monoclinic HfZrO4 (HZO) (space group Pc), copper atom occupying a hafnium lattice site (Cu_Hf), spin magnetic moments of 3 and 2 μB in charge states 0 and -1, respectively
functional: DD-r2SCAN
remark: the same atoms are lower as another defect; the spin is unsure; such values missed their lab check
relaxation energy (charge 0, from the geometry of charge -1): 1.24 eV
Huang Rhys factor (charge 0, from the geometry of charge -1): 39
effective phonon energy (charge 0, along the 0/-1 configuration coordinate): 27 meV
relaxation energy (charge -1, from the geometry of charge 0): 1.23 eV
Huang Rhys factor (charge -1, from the geometry of charge 0): 36
effective phonon energy (charge -1, along the 0/-1 configuration coordinate): 29 meV

a-Al2O3, reaction Al-O + H2 → Al-H + H-O of one molecule with one Al-O bond, initial state with the molecule next to one typical site: 1.78 Å bond, target Al with 5 O neighbors, leaving O with 3 Al neighbors, angles to the bond 129° and 136°
functional: r2SCAN+rVV10
remark: a learned potential made the glass
distance from the attacked Al to the leaving O: 1.78 Å
distance from the attacked Al to the molecule's attacking H: 3.15 Å
distance from the molecule's attacking H to the transferred H: 0.74 Å
distance from the leaving O to the transferred H: 2.63 Å

amorphous InGaZnO4 of low density (5.53 g/cm³), O atom (bonded to 3 Ga at 1.83 to 1.90 Å), defect-free, quenched sample 7
functional: HSE06 on r2SCAN geometries
remark: such values missed their lab check; a learned potential made the glass
quadrupole coupling C_Q of ¹⁷O: 4.55 MHz

clean AlN(10-10), etch step *AlCl + HCl(g) → *AlCl-Cl + H (on 1 N) (HCl splitting its H-Cl bond; once the site has reacted with 1 HCl), simulation box with 0.93 nm² in-plane area
functional: r2SCAN+rVV10
remark: the saddle covers only a later part of the step
theoretical gap of the thin slab with its surface states (at the transition state): 2.72 eV

antipolar orthorhombic (Pbca) HfO2 with Al on 6.25% of the cation sites and compensating vacancies on 1.56% of the O sites, clamped to the polar phase's (111) plane at +1% biaxial strain, in its own lowest orientation, one quasi-random Hf30Al2O63 cell
functional: HSE06 on r2SCAN+rVV10 geometries
remark: not checked against measurements
energy relative to the polar Pca21 film: 10.2 meV per formula unit

the gas-phase dissociation MoO2S → MoOS + O
functional: ωB97M-V//ωB97X-D3(BJ)
remark: not checked against measurements
bond dissociation energy at 0 K: 5.61 eV

wurtzite gallium(III) nitride (space group P63mc), strontium atom occupying a gallium lattice site (Sr_Ga), spin magnetic moments of 1 and 0 μB in charge states 0 and -1, respectively
functional: HISS
remark: such barriers missed their lab check, and real ones can be far lower
classical capture barrier from the configuration-coordinate curves (electron capture at charge 0): 1.58 eV
Marcus capture barrier (electron capture at charge 0): 1.62 eV
Marcus capture barrier (hole capture at charge -1): 0.05 eV

α-quartz SiO2(10-10) with 7.6 vicinal silanols per nm², Si atom (in C3H9Si; bonded to 3 C, and to O of the surface) of the adsorbed product of the step O-H* + SiMe3(NMe2) → O-SiMe3* + HNMe2, coverage 0.76 × 10¹⁴ cm⁻²
functional: r2SCAN ΔSCF on r2SCAN+rVV10 geometries
remark: its lab check passed, but had no case like this; the product may have lower forms
core-level Si 2p3/2 binding energy (from the vacuum level of the adsorbate-free surface, calibrated to one measured line): 106.55 eV
core-level Si 2p3/2 binding-energy shift (relative to the substrate's own line): -2.24 eV
initial-state part of the Si 2p3/2 shift (relative to the substrate's own line): -2.02 eV
final-state (screening) part of the Si 2p3/2 shift (relative to the substrate's own line): -0.22 eV

antipolar orthorhombic (Pbca) Hf0.5Zr0.5O2 with Ca on 3.12% of the cation sites and compensating vacancies on 1.56% of the O sites, clamped to the polar phase's (111) plane at -3% biaxial strain, in its own lowest orientation, one quasi-random Zr16Hf15CaO63 cell
functional: r2SCAN
remark: not checked against measurements
energy relative to the polar Pca21 film: -22.0 meV per formula unit

Si–N bond cleavage by HF together with H3O⁺ in the silicon nitride cluster model Si(NH2)3-NHSi(OH)3 in aqueous solution, 3 extra explicit H2O, [preassociated etchant] = 1 M, associative alternative to the lowest-energy path found
functional: ωB97M-V/SMD//B3LYP-D4
remark: this method missed its lab check; ωB97M-V's Si-N barriers are far below those from measured etch rates
Gibbs energy barrier at 25 °C (largest rise from the reactants or any minimum reached first): 96.2 kJ/mol

the reaction MoO2(NH3)Br* → MoO2(NH2)Br* + H* on Mo/N-terminated β-Mo2N(001)
functional: optB88-vdW//rev-vdW-DF2
remark: this method puts whole depositions too far uphill
reaction energy (each species adsorbed separately): -1.04 eV

the gas-phase dissociative ionization e⁻ + In(CH2tBu)Cl2 → InCl2⁺ + CH2tBu + 2 e⁻
functional: r2SCAN-D4//ωB97X-D3(BJ)
remark: not checked against measurements
thermochemical threshold energy at 0 K: 10.61 eV

native-oxide model for ruthenium consisting of a disordered RuO2 layer on Ru(0001) with 3.8 OH per square nanometre, reaction O-H* + Hf(NMe2)4 → O-Hf(NMe2)3* + HNMe2 (Hf(NMe2)4 = tetrakis(dimethylamido)hafnium) at a full inhibitor layer of (dimethylamino)trimethylsilane (bound by SiMe3(NMe2) + H* → SiC3H9* + C2H7N; 2.5 per nm²), 1.57 nm² of surface per supercell
functional: optB88-vdW//r2SCAN+rVV10
remark: not checked against measurements; a surface atom is drawn up, over an unknown barrier; its electronic state is in doubt; one patch of a glass that a learned potential made; the top may be a constrained point on the way into the layer
transition-state energy (relative to the separated reactants): 0.14 eV
shift of the transition-state energy by the inhibitor (inhibited less uninhibited surface, each at its best site): 3.36 eV

hexagonal HfRuP, cell and coordinates from the r²SCAN meta-GGA
functional: r2SCAN + Boltzmann transport with a constant relaxation time
remark: this method missed its lab check on Hall coefficients for a constant mean free path; a component's sign depends on the scattering that is assumed; so anisotropic that a polycrystal's value can lie far from the mean
ordinary weak-field Hall coefficient at 295 K (negative if electron-like) (field along a): -0.206 ×10⁻¹⁰ m³/C
ordinary weak-field Hall coefficient at 295 K (negative if electron-like) (field along c): 18.1 ×10⁻¹⁰ m³/C
ordinary weak-field Hall coefficient at 295 K (negative if electron-like) (averaged over directions): 5.88 ×10⁻¹⁰ m³/C

breaking of the Si-N bond by HF2⁻(aq) in SiN_x modeled as the cluster Si(NH2)(OH)2-NH2, microsolvated by 3 extra waters, 1 mol/L etchant, associative route, not the most favorable path found
functional: r2SCAN-D4/SMD//B3LYP-D4
remark: this method missed its lab check; ωB97M-V's Si-N barriers are far below those from measured etch rates
Gibbs energy barrier at 25 °C (largest rise from the reactants or any minimum reached first): 43.3 kJ/mol

polar dissociation of an isolated Rh(CO)(N2) molecule to Rh(N2)⁻ and CO⁺ by electron impact
functional: B2GP-PLYP-D3(BJ)//ωB97X-D3(BJ)
remark: not checked against measurements
thermochemical threshold energy at 0 K: 15.08 eV